DFT results

When a surface Hf atom (bonded to 6 O, and to Cl of the adsorbate; 1.5 Å below the adsorbate-free surface's top heavy atom) beside intact adsorbed GeCl4 on hydroxyl-covered monoclinic HfO₂(-111) with OH densities of 2.3 nm⁻² (terminal) and 2.3 nm⁻² (bridging) (adsorbed at an areal density of 0.76/nm²) is calculated with r2SCAN ΔSCF on r2SCAN+rVV10 geometries (remark: its lab check passed, but had no case like this; its calibration, in a metal, may not carry over; at best metastable, as a reacted form is lower; less sure for a transition metal in a compound), the binding energy Eb of the hafnium 4f7/2 level with respect to the vacuum level of the surface without adsorbates (calibrated to one measured line) is 21.63 eV.